DFT results

CuPS$_{3}$ (P4$_{2}$/mnm, #136), external pressure of 4 GPa by LDA → harmonic mean of the directional hole effective masses 1.165 mₑ
SnCa$_{4}$Te$_{5}$ (I4/mmm, #139), external pressure of 4.5 GPa by r2SCAN (remark: doubtful) → effective mass of electrons 0.35 mₑ
Mg$_{2}$Cd$_{5}$S$_{6}$Se (R3m, #160) by PET-OMat-S+D3(BJ) (machine-learned potential) → elastic stiffness coefficient c$_{44}$ 14.23 GPa, ν (Hill average) 0.367, isotropic aggregate V$_{P}$ 4.317 km/s, isotropic aggregate V$_{S}$ 1.976 km/s, elastic Debye temperature θ$_{D}$ 227.3 K
Mg2FeTaN4 (P2/m) by BEEF-vdW (remark: not the ground state) → theoretical energy gap 0.00 eV